- CrNa4O8S (Amm2): HSEsol (remark: doubtful: it includes the strain energy of another functional's geometry) mixing enthalpy with respect to Cmcm Na2CrO4 and Cmcm Na2SO4 3.388 meV atom⁻¹